{"compound": "Ni₆InSb", "space_group": "P-6m2", "system": "neutral Sb(Ni) center (site 1 of 2), 24 atoms/cell", "method": "r2SCAN+rVV10", "mean density of states in a window of roughly ±0.4 eV centred on EF [states/eV per atom]": 0.692}
{"compound": "V₁₁Co", "space_group": "Immm", "system": "(001)-oriented surface, 18.4 Å slab", "method": "EV93", "mean density of states in a window of roughly ±0.2 eV centred on EF [states/eV per atom]": 1.304}
{"compound": "SrLa₃Rh₈", "space_group": "R3m", "system": "neutral V(Rh) center (site 4 of 4), 36 atoms/cell", "method": "GAM", "mean density of states in a window of roughly ±0.4 eV centred on EF [states/eV per atom]": 0.811}
{"compound": "Ni₅Cu", "space_group": "P4/mmm", "method": "PBEsol+SOC", "magnetic moment per atom [μB/atom]": 0.46}